First-principles data

PBEsol ΔSCF on r2SCAN+rVV10 geometries gives an O atom (bonded to C, and to Hf of the surface) of intact adsorbed EtCOOH on bare monoclinic HfO2(-111) (coverage 0.76 per nm²) (remark: its lab check passed, but had no case like this; at best metastable, as a reacted form is lower; a bond of the surface opens) a core-level O 1s binding energy (from the vacuum level of the adsorbate-free surface, calibrated to one measured line) of 536.52 eV and a core-level O 1s binding-energy shift (relative to the substrate's own line) of 0.87 eV.

PBEsol ΔSCF on r2SCAN+rVV10 geometries gives a surface O atom (bonded to 3 Ru, and to Si of the adsorbate; 0.1 Å above the adsorbate-free surface's top heavy atom) beside intact adsorbed SiI4 on (2×2)-O_hcp/Ru(0001) at θ_O = 0.25 (adsorption density 0.99 nm⁻²) (remark: its lab check passed, but had no case like this; at best metastable, as a reacted form is lower) a core-level O 1s binding energy (from the Fermi level, calibrated to one measured line) of 531.59 eV.

PBEsol ΔSCF on r2SCAN geometries gives an O atom (bonded to 3 Hf at 2.01 to 2.12 Å; 2.4 Å from the defect's centre; 3.2 Å into the monoclinic HfO2(001) from the electrode's outer plane) at interstitial H (0.9 Å outside the electrode's outer plane) in a stack of monoclinic HfO2(001) between TiN(111) electrodes (remark: atoms' shifts narrowly missed their lab check; one small model of the interface; the oxide's binding energies are probably too high) a core-level O 1s binding energy (from the Fermi level, calibrated to one measured line) of 531.37 eV.

PBEsol ΔSCF on r2SCAN+rVV10 geometries predicts that a surface O atom (bonded to H and 2 Al; donating an H bond to O; 2.5 Å below the adsorbate-free surface's top heavy atom) beside intact adsorbed octafluorocyclobutane on a-Al2O3 with OH coverage of 7.2 nm⁻² (adsorption density 0.90 nm⁻²) (remark: its lab check passed, but had no case like this; one small patch, and a learned potential made the glass; the surface is metastable, as it has a lower form; a bond of the surface opens) has a core-level O 1s binding energy (from the vacuum level of the adsorbate-free surface, calibrated to one measured line) of 537.73 eV and a core-level O 1s binding-energy shift (relative to the substrate's own line) of 1.69 eV.

r2SCAN ΔSCF on r2SCAN+rVV10 geometries gives an O atom (bonded to Ru, and to Zn of the surface) of intact adsorbed RuO4 on fluorinated wurtzite-phase ZnO(10-10) carrying 11.9 F/nm² (adsorption density 0.75 nm⁻²) (remark: its lab check passed, but had no case like this; the surface is metastable, as it has a lower form; less sure, as electrons probably drifted into a level that the hole pulls down) a core-level O 1s binding energy (from the vacuum level of the adsorbate-free surface, calibrated to one measured line) of 538.19 eV, a core-level O 1s binding-energy shift (relative to the substrate's own line) of 1.02 eV and a final-state (screening) part of the O 1s shift (relative to the substrate's own line) of -0.75 eV.

r2SCAN ΔSCF on r2SCAN+rVV10 geometries predicts that a surface O atom (bonded to H and 3 Y; 0.5 Å below the adsorbate-free surface's top heavy atom) beside reacted EtSH (split into C2H5S (on Y) and H (on O)) on fluorinated bixbyite Y2O3(111), with 3.1 bridging F per nm² (coverage 0.52 per nm²) (remark: its lab check passed, but had no case like this; other products may be lower) has a core-level O 1s binding energy (from the vacuum level of the adsorbate-free surface, calibrated to one measured line) of 536.77 eV, a core-level O 1s binding-energy shift (relative to the substrate's own line) of 2.79 eV, an initial-state part of the O 1s shift (relative to the substrate's own line) of 1.57 eV and a final-state (screening) part of the O 1s shift (relative to the substrate's own line) of 1.22 eV.

r2SCAN ΔSCF on r2SCAN+rVV10 geometries predicts that a surface O atom (bonded to Ga and In, and to Ga of the adsorbate; 0.4 Å below the adsorbate-free surface's top heavy atom; one of 2 alike) beside the adsorbed product of the step O-H* + O-GaEt2* → (O)2GaEt* + C2H6 (earlier: GaEt3 binds at O-H and loses Et as C2H6) on a-InGaZnO4 with OH coverage of 6.9 nm⁻² (adsorption density 0.86 nm⁻²) (remark: its lab check passed, but had no case like this; one small patch, and a learned potential made the glass; the surface is metastable, as it has a lower form; the product may have lower forms) has a core-level O 1s binding energy (from the vacuum level of the adsorbate-free surface, calibrated to one measured line) of 535.21 eV, a core-level O 1s binding-energy shift (relative to the substrate's own line) of 0.66 eV, an initial-state part of the O 1s shift (relative to the substrate's own line) of 0.29 eV and a final-state (screening) part of the O 1s shift (relative to the substrate's own line) of 0.37 eV.

r2SCAN ΔSCF on r2SCAN+rVV10 geometries gives an O atom (bonded to C and Si, and to Ti of the surface) of intact adsorbed SiMe3(OMe) on clean C54 TiSi2(001) surface (adsorption density 0.64 nm⁻²) (remark: its lab check passed, but had no case like this; the thin slab distorts; the surface is metastable, as it has a lower form; at best metastable, as a reacted form is lower; a bond of the surface opens) a core-level O 1s binding energy (from the Fermi level, calibrated to one measured line) of 533.66 eV.

HSE06 ΔSCF on r2SCAN+rVV10 geometries predicts that a surface O atom (bonded to H and Si, and to Ga of the adsorbate; level with the adsorbate-free surface's top heavy atom) beside the adsorbed product of the step O-GaEt2* → O-Ga(CH2CH2)* + C2H6 (earlier: GaEt3 binds at O-H and loses Et as C2H6) on α-cristobalite SiO2 (101) with silanol number α_OH = 4.9 nm⁻² (single silanols) (adsorption density 0.61 nm⁻²) (remark: its lab check passed, but had no case like this; the product may have lower forms) has a core-level O 1s binding energy (from the vacuum level of the adsorbate-free surface, calibrated to one measured line) of 539.70 eV and a core-level O 1s binding-energy shift (relative to the substrate's own line) of 1.75 eV.

r2SCAN ΔSCF on r2SCAN+rVV10 geometries gives a surface O atom (bonded to 4 Ga; 1.6 Å below the adsorbate-free surface's top heavy atom) beside reacted H2 (split into H (on Ga) and H (on O)) on bare β-Ga2O3(010) (coverage 0.73 per nm²) (remark: its lab check passed, but had no case like this; the surface is metastable, as it has a lower form; other products may be lower) a core-level O 1s binding energy (from the vacuum level of the adsorbate-free surface, calibrated to one measured line) of 536.75 eV, a core-level O 1s binding-energy shift (relative to the substrate's own line) of 0.41 eV, an initial-state part of the O 1s shift (relative to the substrate's own line) of 0.70 eV and a final-state (screening) part of the O 1s shift (relative to the substrate's own line) of -0.29 eV.

PBEsol ΔSCF on r2SCAN+rVV10 geometries gives an O atom (bonded to C, and to Ti of the surface) of intact adsorbed acetone on clean anatase TiO2(101) (adsorption density 0.86 nm⁻²) a core-level O 1s binding energy (from the vacuum level of the adsorbate-free surface, calibrated to one measured line) of 538.26 eV and a core-level O 1s binding-energy shift (relative to the substrate's own line) of 2.59 eV.

r2SCAN ΔSCF predicts that an O atom (bonded to 1 Zr at 2.12 Å, 2 W at 2.15 to 2.17 Å and 1 La at 2.53 Å; bonded to the added La; 1.5 Å outside the electrode's outer plane that the polarization points towards) at La on Zr's site (2.7 Å into the orthorhombic Hf0.5Zr0.5O2 from the electrode's outer plane that the polarization points towards) in a stack of o-phase Hf0.5Zr0.5O2 with W(001) top and bottom electrodes and 6.0 added O per nm² (remark: atoms' shifts narrowly missed their lab check; one small model of the interface; the stack has a lower, rebuilt form; includes a wider rearrangement of the stack; the oxide's binding energies are probably too high) has a core-level O 1s binding energy (from the Fermi level, calibrated to one measured line) of 530.67 eV.